Computed values

We ran transition-state theory on HSE06-D3(BJ)//r2SCAN+rVV10 on the reaction [C2H6N]* + MoCl5 → Cl* + [C2H6N]MoCl4 at a full inhibitor layer of (dimethylamino)trimethylsilane (bound by SiMe3(NMe2) + F* → C2H6N* + SiC3H9F; 2.5 per nm²) on amorphous HfO2 surface with 6.7 F atoms per nm² (10 Pa gas pressure, 1.19 nm² cell) (remark: not checked against measurements; an unconfirmed saddle; in the adsorbed product the ligand only bridges to the surface; one patch of a glass that a learned potential made; other bonds change too; the slab has a lower form; with estimated vibrations) and found that its log10 of the rate constant of the reverse reaction in s⁻¹ at 400 °C is 4.5.
When the reaction Cu(dmap)2 → C10H23CuN2O2* + H* (by C-H scission; Cu(dmap)2 = bis(1-dimethylamino-2-propoxo)copper) on bare Ru(0001) (1.57 nm² cell, gas at 10 Pa) is calculated with transition-state theory on r2SCAN+rVV10 (remark: this method missed its lab check on sticking probabilities; other bonds change too), the log10 of the rate constant of the reverse reaction in s⁻¹ at 250 °C is 2.0 and the log10 of the reaction probability per surface collision at 250 °C is 0.0.
When the reaction [C8H17S]* + MoO2Cl2 → Cl* + [C8H17S]MoO2Cl* at a full inhibitor layer of 1-octanethiol (bound by OctSH → C8H17S* + ½ H2; 5.6 per nm²), less one molecule per cell, on pristine TiN(100) (10 Pa gas pressure, 1.78 nm² cell) is calculated with transition-state theory on optB88-vdW//r2SCAN+rVV10 (remark: not checked against measurements; from a constrained structure, not a true saddle; in the adsorbed product the ligand only bridges to the surface; other bonds change too; the reference layer relaxed to a lower form; the top may be a constrained point on the way into the layer; the top of the way in, as none of the reaction's own was located; with estimated vibrations), the log10 of the rate constant of the reverse reaction in s⁻¹ at 400 °C is -3.4.
We ran transition-state theory on rev-vdW-DF2//r2SCAN+rVV10 on the reaction C4H12NSi* → CH3* + C3H9NSi* at a full inhibitor layer of bis(dimethylamino)dimethylsilane (bound by SiMe2(NMe2)2 → SiC4H12N* + C2H6N*; 1.3 per nm²) on clean (110) surface of tungsten (simulation cell cross-section 1.48 nm²) (remark: r2SCAN+rVV10 missed its lab check on layers' densities and losses; the products may lie far above their lowest places; with estimated vibrations) and found that its log10 of the rate constant of the reverse reaction in s⁻¹ at 250 °C is 10.5.